DFT results

A Rh atom occupying a Si lattice site in zinc-blende SiC (3C polytype, charge -1, spin 1, about Cs symmetry, nucleus: Si with 4 C at 1.87 to 1.90 Å, 3.08 Å from the atom with the most spin, mean of 2 alike) was studied in DD-PBE0 on HSE06 geometries (remark: the ground state is unsure; the isotropic part lacks core polarization), where its ²⁹Si a_iso equals -1.81 MHz and its A_dip(²⁹Si) (A∥ = A_iso + 2A_dip) equals -0.27 MHz.